1T-TiS₂, interstitial Al by the study of a defect (r2SCAN+rVV10, against HSE06's band edges) → energy of formation of the defect with the Fermi energy at the gap centre, in the growth limit that favours it -0.33 eV, interstitial formation energy at mid-gap (elemental reference) -2.40 eV
ordered Cd₀.₂Zn₀.₈Te (space group P3m1), As incorporated on the Te sublattice by the study of a defect (r2SCAN+rVV10, against HSE06's band edges, with one trapped carrier's self-interaction removed) → energy of formation of the defect with the Fermi energy at the gap centre, in the growth limit that favours it 0.05 eV
ordered BeSiAs₀.₅P₁.₅ (space group C2), Fe incorporated on the Si sublattice by the study of a defect (r2SCAN, against HSE06's band edges) → energy of formation of the defect with the Fermi energy at the gap centre, in the growth limit that favours it 1.79 eV, mid-gap defect formation energy minimised over sites and allowed chemical potentials 1.79 eV
HfTaN₃ (space group Pnma), Al incorporated on the Hf sublattice by the study of a defect (r2SCAN, against HSE06's band edges) → energy of formation of the defect with the Fermi energy at the gap centre, in the growth limit that favours it 3.00 eV